Computed values

With r²SCAN+rVV10, we obtain for the etch step (*Ge)(*GeH)2GeH + HBr(g) → (*Ge)(*GeH)2GeBr + H2(g) (HBr replacing H) on H-terminated Ge(110) (one H per surface Ge atom) (cell area 1.36 nm²) a length of the new germanium–bromine bond in the reaction product of 2.36 Å.